Formula  System  Functional  Remark  Bond length d(O-O) [angstrom]  Harmonic wavenumber of the highest localised defect vibration (host immobilised) [cm-1]  Mean Bader charge on those oxygen atoms [e]
self-trapped holes (a peroxide at charge +2) in amorphous InGaZnO4 (cooled at 270 K/ps)  charge +2, as a peroxide ion, with O bonded to Ga at 1.95 Å, Ga at 2.33 Å, In at 2.51 Å, and O bonded to Zn at 1.95 Å, Zn at 2.04 Å  r2SCAN  a learned potential made the glass; the holes would rather be in the valence band  1.498  851  -0.71